compound  case  method  remark  passivation reaction energy (negative if exothermic) exchanging atoms with orthorhombic S8 (Fermi level at mid-gap of amorphous In3GaZn2O8) [eV]  passivation reaction energy (negative if exothermic) from H2S, releasing H2 (Fermi level at mid-gap of amorphous In3GaZn2O8) [eV]
an O vacancy with added S near the interface of amorphous Al2O3 on amorphous In3GaZn2O8  0.4 Å into the amorphous In3GaZn2O8 from interface 1  HISS  one site in one model; a lower structure may be missing; the passivant doesn't stay bonded at the defect; includes a wider rearrangement of the stack; an unsure charge correction; its depth differs with its charge; not checked against measurements  -2.99  -2.50